{"formula": "H2O2 adsorbed on GaN(0001), with OH on three in four of the top Ga atoms and H2O on the rest", "case": "coverage 0.95 per nm², reacted: split into O2H (on Ga) and H (on O), 1 O-H bond opened", "xc": "ωB97M-V//r²SCAN+rVV10", "remark": "not checked against measurements; the slab has an unscreened polarization field; the surface is metastable, as it has a lower form; other products may be lower", "reactive adsorption energy from the gas (negative if exothermic) [eV]": -0.78}